Computed values

AuTi$_3$N (space group Pm$\bar{3}$m) by r²SCAN -> calculated band gap with spin-orbit coupling 0.00 eV
CoNiSn2 (space group P2/m) by r²SCAN -> calculated band gap with spin-orbit coupling 0.00 eV
Ni$_9$MnW$_2$ (space group P4/mmm) by r²SCAN -> calculated band gap with spin-orbit coupling 0.00 eV
Au$_6$Pd$_5$V (space group Cmmm) by r²SCAN -> calculated band gap with spin-orbit coupling 0.00 eV
CrTi$_4$Sb$_2$ (space group I4/mcm) by r²SCAN -> calculated band gap with spin-orbit coupling 0.00 eV
Sn$_4$S$_5$ (space group I4/m) by HSE -> calculated band gap with spin-orbit coupling 0.00 eV
Mg5ZnSn (space group P4/mmm) by r²SCAN -> calculated band gap with spin-orbit coupling 0.00 eV
Ti3Ni2Au3 (space group P-62m) by r²SCAN -> calculated band gap with spin-orbit coupling 0.00 eV
RhPdZnSn (space group F-43m) by r²SCAN -> calculated band gap with spin-orbit coupling 0.00 eV
Ra$_2$CmTaO$_6$ (space group Fm$\bar{3}$m) by r²SCAN -> calculated band gap with spin-orbit coupling 2.21 eV
Al$_2$PtNiLa (space group P4/nmm) by r²SCAN -> calculated band gap with spin-orbit coupling 0.00 eV
AuPd$_2$Nb (space group Pm) by r²SCAN -> calculated band gap with spin-orbit coupling 0.00 eV